Simulation summary

According to Tersoff (force field), wurtzite gallium arsenide (+3.6% [11-20] uniaxial strain, lateral dimensions fixed) has a minimum optical phonon frequency ω$_{min}$ at the Γ point (imaginary modes negative) of 96.85 1/cm.

According to DFT (PBEsol), c-Zr3N4 (I-43d) has a minimum optical phonon frequency ω$_{min}$ at the Γ point (imaginary modes negative) of 140.7 1/cm and a signed birefringence (n$_ε$ − n$_ω$) of 0.000.

According to PET-OMAD-S (machine-learned potential), TiHfCN (Cm) has a minimum optical phonon frequency ω$_{min}$ at the Γ point (imaginary modes negative) of 124.4 1/cm.

At the DFT (r2SCAN) level, HfMoN$_2$ (P-6m2) ((0001) plane strained biaxially by -1%) shows a minimum optical phonon frequency ω$_{min}$ at the Γ point (imaginary modes negative) of 104.6 1/cm.

At the DFT (PBEsol) level, PbCO3 (R3m) shows a minimum optical phonon frequency ω$_{min}$ at the Γ point (imaginary modes negative) of 84.98 1/cm.

At the DFT (PBEsol) level, magnesium tin nitride (P3m1) (at a pressure of 10 GPa) shows a minimum optical phonon frequency ω$_{min}$ at the Γ point (imaginary modes negative) of 118.5 1/cm.

At the DFT (PBE) level, AlB2-type tantalum diboride ([11-20], [1-100] shear strain component = +3.38%) shows a minimum optical phonon frequency ω$_{min}$ at the Γ point (imaginary modes negative) of 371.8 1/cm.

At the MACE-MPA-0 (machine-learned potential) level, LaY$_2$ScO$_6$ (P3m1) shows a minimum optical phonon frequency ω$_{min}$ at the Γ point (imaginary modes negative) of 61.81 1/cm.

At the DFT (PBEsol) level, ordered In$_{0.5}$Al$_{0.5}$Sb (R3m) ((0001) plane strained biaxially by -0.75%) shows a minimum optical phonon frequency ω$_{min}$ at the Γ point (imaginary modes negative) of 37.87 1/cm.

At the PET-OMat-S (machine-learned potential) level, W$_2$CrReO$_{12}$ (Imm2) shows a minimum optical phonon frequency ω$_{min}$ at the Γ point (imaginary modes negative) of -81.77 1/cm.

At the CHGNet 0.3.0 (machine-learned potential) level, cubic magnesium stannide (at a pressure of 1 GPa) shows a minimum optical phonon frequency ω$_{min}$ at the Γ point (imaginary modes negative) of 162.7 1/cm.

At the PET-OMat-S (machine-learned potential) level, Li$_2$SrGa$_2$ (I4/mmm) (biaxially strained by +3% in the (001) plane, cell otherwise fixed) shows a minimum optical phonon frequency ω$_{min}$ at the Γ point (imaginary modes negative) of 57.29 1/cm.

At the DFT (r2SCAN) level, Cd$_2$ZnSeTe$_2$ (P3m1) shows a minimum optical phonon frequency ω$_{min}$ at the Γ point (imaginary modes negative) of 29.89 1/cm.

At the GFN1-xTB (tight binding) level, graphite (carbon) (P6$_3$/mmc) ([1-100], [11-20] shear strain component = +1.12%) shows a minimum optical phonon frequency ω$_{min}$ at the Γ point (imaginary modes negative) of 21.08 1/cm.

At the Stillinger-Weber (force field) level, ordered Cd$_{0.8}$Hg$_{0.2}$Te (R3m) shows a minimum optical phonon frequency ω$_{min}$ at the Γ point (imaginary modes negative) of 26.90 1/cm.

At the SevenNet-l3i5 (machine-learned potential) level, Cd2Sn2C3 (R3m) shows a minimum optical phonon frequency ω$_{min}$ at the Γ point (imaginary modes negative) of 34.60 1/cm.

According to PET-MAD-S 1.6 (machine-learned potential), HfNbC$_2$ (P4/mmm) ((100) plane strained biaxially by -0.8%) has a minimum optical phonon frequency ω$_{min}$ at the Γ point (imaginary modes negative) of 162.5 1/cm.

At the PET-OMat-S (machine-learned potential) level, Ga$_5$AlAs$_6$ (R3) shows a minimum optical phonon frequency ω$_{min}$ at the Γ point (imaginary modes negative) of 56.17 1/cm.

At the PBE+D3(BJ) level, BiPF$_{10}$ (P-1) shows a minimum optical phonon frequency ω$_{min}$ at the Γ point (imaginary modes negative) of 46.32 1/cm.

According to DFT (LDA), hexaiododisilane (C2/m) has a minimum optical phonon frequency ω$_{min}$ at the Γ point (imaginary modes negative) of 21.27 1/cm.

At the SevenNet-0 (machine-learned potential) level, Fe$_2$CoPdB$_2$ (Cm) shows a minimum optical phonon frequency ω$_{min}$ at the Γ point (imaginary modes negative) of 125.0 1/cm.

According to CHGNet 0.3.0 (machine-learned potential), HfO2 (P42/nmc) (+2% biaxial strain in the (001) plane) has a minimum optical phonon frequency ω$_{min}$ at the Γ point (imaginary modes negative) of -57.15 1/cm.

At the PBE+D3(BJ) level, HgMg$_2$SeTe$_2$ (P3m1) ((0001) plane strained biaxially by -1.2%) shows a minimum optical phonon frequency ω$_{min}$ at the Γ point (imaginary modes negative) of 10.10 1/cm.

At the PET-MAD-S 1.6 (machine-learned potential) level, ordered In$_{0.5}$Al$_{0.5}$P$_{0.5}$As$_{0.5}$ (P3m1) (ε_[11-20] = +4.5%, uniaxial) shows a minimum optical phonon frequency ω$_{min}$ at the Γ point (imaginary modes negative) of 74.56 1/cm.

At the SevenNet-0 (machine-learned potential) level, ScMo$_2$Cr (P2/m) shows a minimum optical phonon frequency ω$_{min}$ at the Γ point (imaginary modes negative) of 94.09 1/cm.

At the rev-vdW-DF2 level, rhombohedral molybdenum disulfide shows a minimum optical phonon frequency ω$_{min}$ at the Γ point (imaginary modes negative) of 281.2 1/cm.

At the DFT (LDA) level, BeZnS$_2$ (P-6m2) (remark: doubtful) shows a minimum optical phonon frequency ω$_{min}$ at the Γ point (imaginary modes negative) of -352.9 1/cm.

At the SevenNet-0 (machine-learned potential) level, InGa2As3 (Imm2) (+3% uniaxial strain along [001]) shows a minimum optical phonon frequency ω$_{min}$ at the Γ point (imaginary modes negative) of 63.21 1/cm.

At the PET-MAD-S 1.6 (machine-learned potential) level, GaAlAsSb (R3m) (+2% biaxial strain in the (10-10) plane) shows a minimum optical phonon frequency ω$_{min}$ at the Γ point (imaginary modes negative) of 62.50 1/cm.

At the CHGNet 0.3.0 (machine-learned potential) level, RuIr (P-6m2) ((0001) plane strained biaxially by -2.4%) shows a minimum optical phonon frequency ω$_{min}$ at the Γ point (imaginary modes negative) of 109.8 1/cm.

Measurements on SiC (4H, P63mc) at ambient pressure find an electronic permittivity of 6.56 (in the basal plane). At the DFT (PBE) level, 4H-silicon carbide (P6$_3$mc) (at a pressure of 3 GPa) shows a minimum optical phonon frequency ω$_{min}$ at the Γ point (imaginary modes negative) of 190.9 1/cm and an average electronic part of the relative permittivity of 7.090.

At the PET-OMat-S (machine-learned potential) level, Mg$_2$MnFeO$_6$ (P4/mmm) shows a minimum optical phonon frequency ω$_{min}$ at the Γ point (imaginary modes negative) of -321.8 1/cm.